Compound	Symmetry	System	Functional	Computed band gap [eV]
SnGeO2	Cmc21	at 1 GPa	LDA	1.36